Simulation summary

amorphous SiO₂ surface with 4.1 OH groups per nm², band of the torsion of OH bonded to Si (2 modes per cell) at the reacting site before the step O-H* + O-MoCl4* → (O)2MoCl3* + HCl (earlier: MoCl5 binds at O-H and loses Cl as HCl), in-plane cell area of 1.5 nm² / r2SCAN+rVV10 (remark: such values missed their lab check in r2SCAN+rVV10; one small patch, and a learned potential made the glass) / intensity-weighted average harmonic wavenumber: 435 1/cm / harmonic wavenumber after deuteration (H → D): 313 1/cm
β-Si₃N₄(0001) (NH₂: 6.0 nm⁻², NH: 6.0 nm⁻²), band of the symmetric C-H stretch of CH3 bonded to Si (one mode per cell) at the reacting site after the step N-H* + SiMe2(NMe2)2 → N-SiMe(NMe2)2* + CH4, in-plane cell area of 1.5 nm² / rev-vdW-DF2 (remark: such values missed their lab check in r2SCAN+rVV10; the product may have lower forms) / harmonic normal-mode frequency: 2925 1/cm
H–Ge(100)(2×1) with one Ge–H bond per dimer atom, band of the antisymmetric N-C stretch of CH3 bonded to N (mixed with the skeletal bend at Ge bonded to three Ge and N; rock of CH3 bonded to N; one mode per cell) at the reacting site after the step Ge-H* + SiMe3(NMe2) → Ge-NMe2* + SiHMe3, in-plane cell area of 1.3 nm² / rev-vdW-DF2 (remark: the product may have lower forms) / harmonic normal-mode frequency: 1156 1/cm
silicon, Sn_Si–Nᵢ complex, charge +1, Cs symmetry, local vibrational mode: the 3rd highest of 3, mostly of atoms other than the defect's N / RPBE at r2SCAN's lattice (remark: the structure may be metastable in r2SCAN) / harmonic vibrational frequency (64-site supercell, single k-point): 535 1/cm
bare monoclinic HfO2(-111), band of the Mo-O stretch of O bonded to Hf and Mo (the higher in wavenumber of 2 such; one mode per cell) at the reacting site after the step MoO2Cl2 → MoO2Cl* + Cl*, 1.3 nm² cell / rev-vdW-DF2 (remark: such values missed their lab check in r2SCAN+rVV10; the product may have lower forms) / harmonic normal-mode frequency: 904 1/cm
indium phosphide, Si_In–v_In complex, charge -2, Cs symmetry, local vibrational mode: the 3rd highest of 6 found about its light atoms / r²SCAN (remark: further local modes may be missing) / mode frequency (harmonic): 387 1/cm / harmonic vibrational frequency (64-site supercell, single k-point): 390 1/cm / harmonic LVM frequency ω with ³⁰Si instead of ²⁸Si as the defect Si atom: 379 1/cm
gaseous LaOBr⁻, doublet, anion of: bromooxolanthanum / ωB97X-D3(BJ) / harm. freq. (mode 1/3, ascending): 115 1/cm / harm. freq. (mode 2/3, ascending): 196 1/cm / harm. freq. (mode 3/3, ascending): 760 1/cm
gaseous HCOF⁺, doublet, cation of: formyl fluoride / ωB97X-D3(BJ) / harm. freq. (mode 1/6, ascending): 515 1/cm / harm. freq. (mode 2/6, ascending): 1008 1/cm / harm. freq. (mode 3/6, ascending): 1193 1/cm / harm. freq. (mode 4/6, ascending): 1320 1/cm / harm. freq. (mode 5/6, ascending): 1619 1/cm / harm. freq. (mode 6/6, ascending): 3005 1/cm
hydroxylated α-Al₂O₃(0001) (15.3 bridging OH/nm²), band of the antisymmetric C-H stretch of CH3 bonded to O (5 modes per cell) at the reacting site after the step O-H* + Hf(OMe)4 → O-Hf(OMe)3* + MeOH, in-plane cell area of 1.4 nm² / r2SCAN+rVV10 (remark: such values missed their lab check in r2SCAN+rVV10; the product may have lower forms) / intensity-weighted average harmonic wavenumber: 3011 1/cm / Morse estimate of the anharmonic vibrational wave number: 2877 1/cm / harmonic wavenumber after deuteration (H → D): 2232 1/cm
cubic yttria (Ia-3), N_O center, charge -1, C1 symmetry, local vibrational mode: the only one / RPBE at r2SCAN's lattice (remark: its lab check passed, but had no case like this) / mode frequency (harmonic): 649 1/cm
anatase titanium dioxide (I4₁/amd), N_O–Hᵢ complex, charge 0, Cs symmetry, local vibrational mode: the highest of 2, mainly a stretch of N-H / PBEsol at r2SCAN's lattice / mode frequency (harmonic): 3225 1/cm
4H-silicon carbide, N_C–P_C complex, 4H polytype, charge 0, Cs symmetry, local vibrational mode: the only one, in a phonon gap / HSE06 at r2SCAN's lattice (remark: its lab check passed, but had no case like this) / harmonic vibrational frequency (96-site supercell, single k-point): 702 1/cm